Crystal  Symmetry  Functional  Tl 6s orbital occupancy per atom  Thallium 6s band centre (filled states only, valence band top at zero) [eV]  Tl 6p orbital occupancy per atom  Thallium 6p band centre (filled states only, valence band top at zero) [eV]  Ti 3d orbital occupancy per atom  Titanium 3d band centre (filled states only, valence band top at zero) [eV]
Tl3TiOF5  P1, triclinic  DFT-r2SCAN  1.8  -2.32  0.5  -3.03  1.9  -3.35